First-principles data

compound	space group	method	remark	effective mass of electrons [m₀]
Zn2ZrO4	Fd-3m	r²SCAN	-	0.38
tetragonal LiNa₂S₄Ta	P4̄2m	DFT-LDA	-	1.55
tetragonal Br₅Cs₂ITh	I4mm	GGA-PBEsol	-	1.42
BaSrMgSb2	Cmc21	HSE	-	0.29
monoclinic Ba₃OSSe₃Si	Cm	AK13	doubtful	0.88
trigonal Be₂F₆Mg	P3̄1m	rMS-RPBEl	-	0.58
monoclinic BaSe₃Sr₅Te₃	Cm	r²SCAN	doubtful	0.38
orthorhombic Al₃AsP₂	Pmn2₁	r²SCAN	doubtful	0.32
tetragonal As₄Ca₂GeSn	I4̄	TM	doubtful: it relaxed to a cell whose proportions differ from the given one's by over 8%	1.82
Sn2Ge2S3Te	Pm	r2SCAN+rVV10	doubtful: two programs disagree under rVV10	0.44
monoclinic Cl₃HgIPb₂	Cm	GGA-PBEsol	-	0.28
orthorhombic GeHfO₈Si₂	Immm	GGA-PBEsol	-	0.37
tetragonal BeHg₄Te₅	I4̄	HSE	-	0.05
monoclinic HfMgNa₂Te₄	P2/m	r²SCAN	doubtful	0.40
Rb2PdO2	Immm	GGA-PBEsol	-	1.84
RbAuH2I4	I222	GGA-PBEsol	-	0.34
orthorhombic In₂PSb	Pmn2₁	mBJ	doubtful: the gap is so narrow that the bands may be inverted	0.05
tetragonal CdCl₄Cu₂	P4̄2m	GFN1-xTB (tight binding)	-	0.58
triclinic GeLi₂Se₂Te₂Zn	P1	vdW-DF-C09	doubtful	0.56
tetragonal CoTe₄Zn₃	P4̄2m	r²SCAN	-	1.26
rhombohedral BiInTe₂	R3m	mTASK	doubtful	0.26
orthorhombic Ag₂Na₂Se₄Ti	C222	r2SCAN+rVV10	-	1.21
Li3Ag2AuAt6	P31m	GGA-PBEsol	-	0.10
B2PN	R3m	TASK	-	0.38
tetragonal CdMgO₂	I4̄2d	r²SCAN	-	0.27
Ga3AlBP5	R3m	GGA-PBEsol	-	0.23
monoclinic HfPt₂Se₅Te	Cm	optB86b-vdW	-	0.79
trigonal O₂SSc₂	P3̄m1	TASK	-	0.81
Cd2AsBr	I-42d	GGA-PBEsol	-	0.06
triclinic Cd₂MgTe₆Zn₃	P1	GGA-PBEsol	-	0.09
GaNbO4	I-4	r2SCAN+rVV10	-	0.80
tetragonal O₈Si₃Sn	P4̄	r²SCAN	-	0.75